DFT results

Ru3CuAl2 in No. 156 by HSE12s+SOC → density of states within about 0.2 eV of the Fermi energy 0.689 states/eV per atom
GaAlNSb in No. 9 by PBEsol → G_Hill 48.09 GPa, Hill-averaged Young's modulus 124.1 GPa, Poisson's ratio (Voigt–Reuss–Hill average) 0.290, aggregate compressional wave velocity V_P 5.474 km s⁻¹, isotropic aggregate V_S 2.977 km s⁻¹